Simulation summary

Formula & Symmetry & Functional & Calculated energy gap [eV] \\
\hline
AuInTe2 & C2/c & DD-RSH-CAM with spin-orbit coupling & 1.37 \\
Cu2FeGeSe4 & Pmn21 & HSE06 hybrid DFT & 1.33 \\
Y3Ge6N11 & P4bm & r2SCAN meta-GGA & 3.24 \\
HfPdAu2 & Pmmn & r2SCAN meta-GGA & 0.00 \\